Calculated properties

Crystal & System & Method & Remark & Ligand uptake energy (negative = exothermic) [eV] \\
\hline
Cl-covered monoclinic HfO2(-111), 9.2 Cl atoms/nm² & reaction Hf(OCH3)* + Cl* + CH3OH(g) → Hf(OCH3)2* + HCl(g) at a top Hf atom (originally bonded to 4 O and 3 Cl), simulation cell with a 1.31 nm² cross-section parallel to the surface & ωB97M-V//r²SCAN+rVV10 & not checked against measurements; includes the strain of a crowded layer; may include a rearrangement of the surface & -0.38 \\
α-AlF3(01-12) + 1 AlF3 & reaction Al(acac)2* + F* + Hacac(g) → Al(acac)3* + HF(g) at the added Al atom (originally bonded to 5 F), simulation cell with a 1.92 nm² cross-section parallel to the surface & r²SCAN+rVV10 & not checked against measurements; a state may be metastable; crowded by its periodic images & -0.19 \\
bare α-Al2O3(0001) & reaction Al(CF3COO)* + CF3COOH(g) → Al(CF3COO)2* + H* (on O) at a top Al atom (originally bonded to 3 O), 1.37 nm² cell & rev-vdW-DF2//r²SCAN+rVV10 & not checked against measurements; a state may be metastable & -2.95 \\